{"formula": "the gas-phase dissociative electron attachment e⁻ + NbOBr → NbO + Br⁻", "xc": "ωB97M-V//ωB97X-D3(BJ)", "remark": "not checked against measurements", "thermochemical threshold energy at 0 K [eV]": 0.64}
{"formula": "the gas-phase ion-pair formation e⁻ + W(CO)3(NH3) → W(CO)2(NH3)⁻ + CO⁺ + e⁻", "xc": "B2GP-PLYP-D3(BJ)//ωB97X-D3(BJ)", "remark": "not checked against measurements", "thermochemical threshold energy at 0 K [eV]": 16.21}
{"formula": "the gas-phase dissociative ionization e⁻ + SiCl2(NiPr2) → SiCl2⁺ + NiPr2 + 2 e⁻", "xc": "B2GP-PLYP-D3(BJ)//ωB97X-D3(BJ)", "remark": "not checked against measurements", "thermochemical threshold energy at 0 K [eV]": 11.77}
{"formula": "F-atom loss on electron ionization of gaseous YF2 (products: YF⁺ + F + 2 e⁻)", "xc": "PBE0-D3(BJ)//ωB97X-D3(BJ)", "remark": "not checked against measurements", "thermochemical threshold energy at 0 K [eV]": 12.84}
{"formula": "gas-phase reaction e + Si(CF3)F → Si(CF3) + F⁺ + 2e", "xc": "r2SCAN-D4//ωB97X-D3(BJ)", "remark": "not checked against measurements", "thermochemical threshold energy at 0 K [eV]": 23.67}
{"formula": "gas-phase dissociative electron attachment e⁻ + RhMeF → RhMe + F⁻", "xc": "B2GP-PLYP-D3(BJ)//ωB97X-D3(BJ)", "remark": "not checked against measurements; a ground state's spin is unsure", "thermochemical threshold energy at 0 K [eV]": 0.42}
{"formula": "the gas-phase ion-pair formation e⁻ + Mo(CO)4(PF3) → Mo(CO)3(PF3)⁻ + CO⁺ + e⁻", "xc": "B2GP-PLYP-D3(BJ)//ωB97X-D3(BJ)", "remark": "not checked against measurements", "thermochemical threshold energy at 0 K [eV]": 13.87}
{"formula": "the gas-phase dissociative ionization e⁻ + MoH4 → MoH3 + H⁺ + 2 e⁻", "xc": "PBE0-D3(BJ)//ωB97X-D3(BJ)", "remark": "not checked against measurements", "thermochemical threshold energy at 0 K [eV]": 15.99}
{"formula": "gas-phase dissociative electron attachment e⁻ + WCp(CO)2(NO) → WCp(CO)2⁻ + NO", "xc": "PBE0-D3(BJ)//ωB97X-D3(BJ)", "remark": "not checked against measurements; a ground state's spin is unsure", "thermochemical threshold energy at 0 K [eV]": 2.49}
{"formula": "the gas-phase dissociative electron attachment e⁻ + Si(NMe2)2(OEt) → Si(NMe2)(OEt) + NMe2⁻", "xc": "r2SCAN-D4//ωB97X-D3(BJ)", "remark": "not checked against measurements", "thermochemical threshold energy at 0 K [eV]": 1.50}
{"formula": "gas-phase dissociative electron attachment e⁻ + ZnMePh → ZnPh⁻ + CH3", "xc": "B2GP-PLYP-D3(BJ)//ωB97X-D3(BJ)", "remark": "not checked against measurements", "thermochemical threshold energy at 0 K [eV]": 1.95}
{"formula": "gas-phase dissociative electron attachment e⁻ + BCl2(OSiMe3) → BCl2⁻ + OSiMe3", "xc": "r2SCAN-D4//ωB97X-D3(BJ)", "remark": "not checked against measurements", "thermochemical threshold energy at 0 K [eV]": 5.06}